- BiSbSeTe2 (R3m, No. 160), nanosheet, 1 layer: PBE+D3 VBM depth below vacuum 5.13 eV
- Cu, (111) film, about 8 Å thick, with Pd for the outermost Cu: GGA-PBEsol mean nearest-neighbour distance 2.521 Å, thickness d from the bottommost to the topmost atom 6.431 Å, minimum distance d_min from a substitution site to any atom in the rest of the slab 2.627 Å
- SiSn (F-43m): HSE06@PBE calculated bandgap 1.07 eV
- Li5Sn2 (R-3m): r²SCAN (remark: doubtful: it includes the strain energy of another functional's geometry) ΔE_f -0.43 eV per atom [measured: formation enthalpy -282 kJ/mol (δ)]
- Sc2Pt(001) slab (Pnma, No. 62), 16.5 Å film: GGA-PBE E_vac − E_F 3.11 eV
- YSc2N3 (Immm, No. 71): PET-OMat-S (machine-learned potential) bulk modulus B 174 GPa
- Ga (Cmce), (010) surface, 15.3 Å film: LDA E_vac − E_F 4.71 eV [measured: Ga (Cmce): work function 4.2 eV (metallic)]
- Hf4SeS3Te4, sheet: GGA-PBEsol (remark: doubtful: it includes the strain energy of another functional's geometry) mixing energy relative to isostructural HfSeTe and HfSTe sheets -0.086 meV per atom
- AgCu5Sn2 (Pmm2, No. 25): MS2 (remark: doubtful: it includes the strain energy of another functional's geometry) ΔE_f -0.02 eV per atom
- Ga2AlPAs2 (P3m1, No. 156): GGA-PBE C13 31.23 GPa, C33 142.0 GPa, C44 38.22 GPa
- TlBiS2 (R-3m, No. 166): HSE06@PBE calculated E_g (direct) 0.905 eV [measured: band gap 0.4 eV]
- InAlN2(11-20) slab (P3m1, No. 156), 6.6 Å film: GGA-PBE (remark: doubtful: it includes the strain energy of another functional's geometry) E_surf 1.42 J/m2